DFT results

Compound & Symmetry & Theory & V/N [Å³/atom] \\
\hline
Nb2MoGe2 & P4/mbm & r²SCAN & 16.2 \\